Q: What does HSE06 give for BiRuNaSbO6 [R3, rhombohedral] (+1.2% biaxial strain in the (0001) plane)?
A: The theoretical band gap is 0.00 eV.

Task: estimate the r2SCAN result for Ni5Zr [C2/m, monoclinic].
Answer: theoretical band gap 0.00 eV
Measurements on Ni5Zr (AuBe5 type, F-43m) find a band gap of 0 eV (a metal, no gap).

Q: What does LDA give for Hg3S2Se [P63mc, hexagonal] (at 2 GPa)?
A: The theoretical band gap is 0.00 eV.

Task: estimate the r2SCAN result for AgRu4MoNb2 [P4/mmm, tetragonal] (-3% biaxial strain in the (001) plane, other dimensions held).
Answer: theoretical band gap 0.00 eV

Q: What does DD-RSH-CAM+SOC give for La3NbO7 [Cmcm]?
A: The theoretical band gap is 5.42 eV.
Measurements on La3NbO7 (phase not stated) find a band gap of 3.9 eV (powder).

Q: What does r2SCAN+D3(BJ) give for CO2-III (at 1 GPa)?
A: The theoretical band gap is 7.36 eV.

Task: estimate the mBEEF result for In3CuNd [I4mm, tetragonal].
Answer: theoretical band gap 0.00 eV

Q: What does PBEsol give for Sn2AgCuPd4 [P4/nmm, tetragonal]?
A: The theoretical band gap is 0.00 eV.

Q: What does optB88-vdW give for Al12WTa3 [Immm, orthorhombic]?
A: The theoretical band gap is 0.00 eV.

Q: What does LDA give for Ga2CuNiPd4 [P4/mmm, tetragonal]?
A: The theoretical band gap is 0.00 eV.

Task: estimate the DD-RSH-CAM result for ZrAuPO5 [C2/c, monoclinic] (on the lattice of AgZrPO5).
Answer: theoretical band gap 4.75 eV

Task: estimate the HSE06+D3(BJ) result for Pt3Ti2S3Se7 [P3m1, trigonal] (+5.4% shear strain between [11-20] and [1-100]).
Answer: theoretical band gap 0.00 eV